Calculated properties

Si, substitutional S impurity complexed with interstitial O (S_Si–O_i), in its lowest form at each charge / DD-r2SCAN / transition level above valence band (+1/0): 0.82 eV / pressure coefficient of the transition level's height above the valence band (+1/0): -55 meV/GPa / pressure coefficient of the transition level's depth below the conduction band (+1/0): 38 meV/GPa
β-Ga2O3, C atom occupying an O lattice site complexed with interstitial H (C_O–H_i), on the O site with 3 Ga neighbours at a mean 1.91 Å, net spin 0 μB at charge +1 and 1 μB at charge 0, in a metastable form at charge +1 / HSE06 (remark: a lower electronic state was found; one charge is never the lowest (negative U); the host also self-traps holes; such energies were too low in their lab check) / vertical emission energy if radiative (hole capture at charge 0): 0.18 eV
GaN(0001) with NH2 on three in four of the top Ga atoms and NH3 on the rest, recoil ejection of NH3 from the surface, kick along the outward normal to the group NH3 as a whole, which has 1 N-Ga bond to the surface and whose N lies 0.55 Å below the highest atom, 1.05 nm² cell at 0 K / r²SCAN / length of its N-Ga bond to the surface (before the kick): 2.00 Å / mean N-H bond length within the group (before the kick): 1.04 Å / total Bader charge of the group (before the kick): 0.09 e / Bader charge of the kicked N (before the kick): -1.42 e / mean Bader charge of the Ga bonded to it (before the kick): 1.62 e
Al3 Ni1 (space group Pnma), cementite-type structure, axes c < a < b, in tension along [100], other stresses relaxed / r²SCAN / distance between the Ni-Al neighbours that the load stretches most (at 0% tensile strain): 2.465 Å / distance between the Ni-Al neighbours that the load stretches most (at 1% tensile strain): 2.483 Å / distance between the Ni-Al neighbours that the load stretches most (at 2.5% tensile strain): 2.514 Å / distance between the Ni-Al neighbours that the load stretches most (at 5% tensile strain): 2.573 Å / distance between the Ni-Al neighbours that the load stretches most (at 7.5% tensile strain): 2.645 Å / distance between the Ni-Al neighbours that the load stretches most (at 10% tensile strain): 2.727 Å
O4 Si1 Zr1 (space group I41/amd), Ag atom occupying a Si lattice site (Ag_Si) / DD-RSH-CAM (remark: a further charge may be stable) / lowest stable charge: -3 e
wurtzite ZnO with Al on 4.17% of the cation sites and compensating vacancies on 2.08% of the cation sites, stress-free, one quasi-random Zn45Al2O48 cell / HSE06 (remark: not checked against measurements) / lattice constant a: 3.242 Å / lattice constant c: 5.206 Å
amorphous In-Ga-Zn oxide (In:Ga:Zn = 3:2:1), O atom (neighbours Ga at 1.84 Å (which has 4 O), Ga at 1.88 Å (4 O), Zn at 2.00 Å (5 O)), defect-free, quenched sample 8, 1 eV broadening, energy scale calibrated to ZnO's measured peak / r2SCAN with a full core hole (remark: such values missed their lab check; a learned potential made the glass) / onset of the O K-edge absorption (where the cross-section reaches 0.25 Mb): 532.65 eV / centroid of the O K-edge absorption (over 528 to 548 eV): 538.72 eV / peak energy of the O K-edge absorption (1st of 3 peaks): 534.6 eV / peak energy of the O K-edge absorption (2nd of 3 peaks): 537.7 eV / peak energy of the O K-edge absorption (3rd of 3 peaks): 542.7 eV
diamond (C), substitutional Al impurity complexed with interstitial H (Al_C–H_i), net spin 0 μB at charge 0 and 1 μB at charge -1 / HSE06 (remark: the pair isn't bound at some charges; such values missed their lab check) / relaxation energy (charge 0, from the geometry of charge -1): 1.85 eV
a-InGaO (In:Ga = 1:2), O atom (bonded to 1 In and 2 Ga; 2.63 Å from the defect) at an O vacancy with one H 4.3 Å away (charge +1; as H on metal; the missing O was bonded to 1 In and 2 Ga; the metals nearest to the vacant site are Ga at 1.9 Å, In at 2.0 Å, Ga at 2.3 Å, In at 2.9 Å and Ga at 3.5 Å) / HSE06 on r2SCAN geometries (remark: such values missed their lab check; a learned potential made the glass) / quadrupole coupling C_Q of ¹⁷O: 6.77 MHz
clean rutile SnO2 (110) surface, ordered monolayer of the phosphonic acid C12H11O3P (R-PO(OH)2 → RPO3H* + H*, R = biphenyl-4-yl, H* on a surface anion), 3.11 molecules per nm², 2 per cell / BEEF-vdW on rev-vdW-DF2 geometries (remark: this kind of calculation missed its lab check; sensitive to the slab's thickness; such changes were mostly too negative; a proton has passed between the heads, so the equation gives their average form) / change in work function on coating (the step in the vacuum level, with no band bending): -1.79 eV
Al1 N1, Y atom occupying an Al lattice site (Y_Al), charge +1, spin 1/2, about Cs symmetry, nucleus: N with 3 Al at 1.91 to 1.96 Å and 1 Y at 2.21 Å, with the most spin / HSE06 / net p spin on the atom (in its PAW sphere): 0.451 electrons
loss of one Cl atom from adsorbed RuCl2(CO)3 to the Al/Ru-terminated RuAl(110) surface, leaving RuCl(CO)3* and Cl* / harmonic transition-state theory on optB88-vdW//rev-vdW-DF2 (remark: the same calculation in rev-vdW-DF2 missed its lab check on barriers; the barrier may be too low, as DFT didn't follow the whole path; it probably has a faster way to split) / log10 of the forward rate constant in s⁻¹ (200 °C): 10.7 / log10 of the forward rate constant in s⁻¹ (300 °C): 10.9 / log10 of the forward rate constant in s⁻¹ (400 °C): 11.0 / log10 of the backward rate constant in s⁻¹ (300 °C, per site at unit coverages): 5.5 / log10 of the reaction probability per collision from the gas (300 °C): 0.0
neodymium-doped ZrO2 in the polar Pca2_1 phase, Nd on 6.25% of cation sites with compensating V_O on 1.56% of O sites, (111) film at -2% biaxial strain, one quasi-random Zr30Nd2O63 cell / r2SCAN+rVV10 / density: 6.175 g/cm³ / effective polar phonon frequency: 294 cm-1
gaseous Se(NH2)(NEtMe), name: amido(ethylmethylamido)selenium / binary-encounter-Bethe (BEB) theory on Hartree-Fock orbitals with an ωB97M-V threshold (remark: this method missed its lab check) / peak total electron-impact ionization cross section: 16.9 Å²
otherwise adsorbate-free Ge(001)-(2×1), reaction SiHCl2* → SiHCl* + Cl* (decomposition of an adsorbed fragment; the group's Cl moves to a surface Ge atom that is three or more bonds from its site, and its Si atom bonds to a surface Ge atom that is two bonds from its site) at the two atoms of one dimer (Ge-SiHCl2 and Ge-H), 2.56 nm² cell / r2SCAN+rVV10 (remark: this method missed its lab check on barriers; a state with two lone dangling bonds may have a lower, spin-polarized form; the reference surface relaxed to a lower form) / activation barrier: 1.23 eV / reverse barrier: 0.73 eV
SiH2I2 adsorbed on Co/Si-terminated CoSi(100) precovered with 1.3 iPr-amd per nm², 1.56 nm² cell, iPr-amd: N,N'-diisopropylacetamidinate / RPBE//rev-vdW-DF2 (remark: the same calculation in rev-vdW-DF2 missed its lab check on clean surfaces; an adsorbate has partly split; an adsorbed state may be short-lived; it may split as it lands; the clean surface's cell may differ in width) / change in adsorption energy from the clean surface (positive if weaker): 1.02 eV